Simulation summary

* Zr4In2CP (P-3m1): r2SCAN meta-GGA ε_2^inter(3 eV) 12, ε_2^inter(5 eV) 9.6
* Nb3BAs (Cmcm): r2SCAN meta-GGA ε_2^inter(0.5 eV) 64, ε_2^inter(0.75 eV) 56, ε_2^inter(1 eV) 42, ε_2^inter(1.25 eV) 32, ε_2^inter(1.5 eV) 26, ε_2^inter(2 eV) 22
* La3Tl2Sn5 (Cmmm): r2SCAN meta-GGA ε_2^inter(0.5 eV) 87, ε_2^inter(0.75 eV) 59, ε_2^inter(1 eV) 43, ε_2^inter(1.25 eV) 33, ε_2^inter(1.5 eV) 28, ε_2^inter(2 eV) 20
* rhombohedral Cu15 Rh2 Sr2 (R-3m): r2SCAN meta-GGA ε_2^inter(0.5 eV) 110, ε_2^inter(0.75 eV) 62, ε_2^inter(1 eV) 41, ε_2^inter(1.25 eV) 29, ε_2^inter(1.5 eV) 25, ε_2^inter(2 eV) 19
* tetragonal Ag1 In2 Pt9 (P4/mmm): r2SCAN meta-GGA ε_2^inter(3 eV) 13, ε_2^inter(5 eV) 5.7
* tetragonal Rh4 Ru1 Zr5 (P4/mmm): r2SCAN meta-GGA ε_2^inter(3 eV) 13, ε_2^inter(5 eV) 12
* Sr2Ag5In4 (Fmmm): r2SCAN meta-GGA ε_2^inter(0.5 eV) 55, ε_2^inter(0.75 eV) 64, ε_2^inter(1 eV) 49, ε_2^inter(1.25 eV) 31, ε_2^inter(1.5 eV) 26, ε_2^inter(2 eV) 17
* hexagonal Ag1 Mg3 Pd2 Y3 (P-62m): r2SCAN meta-GGA ε_2^inter(0.5 eV) 94, ε_2^inter(0.75 eV) 69, ε_2^inter(1 eV) 34, ε_2^inter(1.25 eV) 18, ε_2^inter(1.5 eV) 16, ε_2^inter(2 eV) 15
* tetragonal Ca1 Pt2 Zn4 (P4_2/mnm): r2SCAN meta-GGA ε_2^inter(0.5 eV) 27, ε_2^inter(0.75 eV) 31, ε_2^inter(1 eV) 37, ε_2^inter(1.25 eV) 21, ε_2^inter(1.5 eV) 16, ε_2^inter(2 eV) 17
* 5H-CaAlSi (P-6m2): r2SCAN meta-GGA ε_2^inter(3 eV) 12, ε_2^inter(5 eV) 6.8
* rhombohedral Ir1 S6 Ti3 (R-3): r2SCAN meta-GGA ε_2^inter(3 eV) 9.0, ε_2^inter(5 eV) 8.7
* tetragonal Ge1 Pt9 Y2 (P4/mmm): r2SCAN meta-GGA ε_2^inter(0.5 eV) 48, ε_2^inter(0.75 eV) 43, ε_2^inter(1 eV) 30, ε_2^inter(1.25 eV) 26, ε_2^inter(1.5 eV) 26, ε_2^inter(2 eV) 27
* orthorhombic Co1 Ta5 (Cmmm): r2SCAN meta-GGA ε_2^inter(3 eV) 15, ε_2^inter(5 eV) 13
* KNi2P2 (C2/m): r2SCAN meta-GGA ε_2^inter(3 eV) 5.7, ε_2^inter(5 eV) 4.8
* cubic Ca1 In1 Mg1 Y1 (F-43m): r2SCAN meta-GGA ε_2^inter(0.5 eV) 28, ε_2^inter(0.75 eV) 78, ε_2^inter(1 eV) 22, ε_2^inter(1.25 eV) 17, ε_2^inter(1.5 eV) 20, ε_2^inter(2 eV) 20
* tetragonal Pd1 Pt1 Se2 (P-4m2): r2SCAN meta-GGA ε_2^inter(0.5 eV) 1.8, ε_2^inter(0.75 eV) 1.4, ε_2^inter(1 eV) 3.5, ε_2^inter(1.25 eV) 6.7, ε_2^inter(1.5 eV) 11, ε_2^inter(2 eV) 18
* Zr3Rh2Cu (Cmmm): r2SCAN meta-GGA ε_2^inter(0.5 eV) 54, ε_2^inter(0.75 eV) 58, ε_2^inter(1 eV) 42, ε_2^inter(1.25 eV) 32, ε_2^inter(1.5 eV) 24, ε_2^inter(2 eV) 11
* Cu5AuZn6 (Cmmm): r2SCAN meta-GGA ε_2^inter(3 eV) 9.8, ε_2^inter(5 eV) 5.5
* cubic Co1 Ni7 (Fm-3m): r2SCAN meta-GGA ε_2^inter(3 eV) 13, ε_2^inter(5 eV) 3.7
* Y3Cu3Ga (C2/m): r2SCAN meta-GGA ε_2^inter(3 eV) 6.7, ε_2^inter(5 eV) 6.8
* La2Cu4AgAl3 (P-4m2): r2SCAN meta-GGA ε_2^inter(3 eV) 7.6, ε_2^inter(5 eV) 7.7
* GdMgNi4 (F-43m): r2SCAN meta-GGA ε_2^inter(0.5 eV) 72, ε_2^inter(0.75 eV) 60, ε_2^inter(1 eV) 52, ε_2^inter(1.25 eV) 39, ε_2^inter(1.5 eV) 29, ε_2^inter(2 eV) 16
* Heusler Pd2MnSn: r2SCAN meta-GGA ε_2^inter(0.5 eV) 17, ε_2^inter(0.75 eV) 12, ε_2^inter(1 eV) 8.9, ε_2^inter(1.25 eV) 5.4, ε_2^inter(1.5 eV) 9.4, ε_2^inter(2 eV) 6.9
* rhombohedral Cu1 Ni1 Rh1 Sr1 (R3m): r2SCAN meta-GGA ε_2^inter(3 eV) 10, ε_2^inter(5 eV) 4.2